First-principles data

GFN1-xTB (tight binding) predicts that Ge3Si (C2/m) (-2% biaxial strain in the (001) plane) has an energy relative to the unstrained cell of 7.723 meV/atom and a mean in-plane stress, positive in tension of -2.674 GPa.
PET-MAD-S 1.6 (machine-learned potential) predicts that NbMo5 intermetallic (Cmmm) (+2% biaxial strain in the (001) plane) has an energy relative to the unstrained cell of 12.16 meV/atom and a mean in-plane stress, positive in tension of 5.862 GPa.
rVV10 gives epsilon-MoO3 (+0.8% uniaxial strain along [010]) an energy relative to the unstrained cell of 0.528 meV/atom and a uniaxial stress, positive in tension of 1.694 GPa.
SevenNet-0 (machine-learned potential) gives CoCuSbP (P3m1) (+2% biaxial strain in the (11-20) plane) an energy relative to the unstrained cell of 4.574 meV/atom and a mean in-plane stress, positive in tension of 2.169 GPa.
MACE-MPA-0 (machine-learned potential) gives GeSi7C7Sn (P3m1) (+1% uniaxial strain along [0001]) an energy relative to the unstrained cell of 0.711 meV/atom and a uniaxial stress, positive in tension of 1.744 GPa.
PET-MAD-S 1.6 (machine-learned potential) predicts that B2 RuAl (Pm-3m) (-0.8% uniaxial strain along [001]) has an energy relative to the unstrained cell of 0.617 meV/atom and a uniaxial stress, positive in tension of -1.885 GPa.
PET-OMat-S (machine-learned potential) gives T′-Pr2CuO4 (I4/mmm) (+1.6% biaxial strain in the (001) plane) an energy relative to the unstrained cell of 7.137 meV/atom and a mean in-plane stress, positive in tension of 4.906 GPa.
MACE-MPA-0 (machine-learned potential) predicts that Zr3Ge3N8 (Imm2) (+1% uniaxial strain along [001]) has an energy relative to the unstrained cell of 0.423 meV/atom and a uniaxial stress, positive in tension of 1.029 GPa.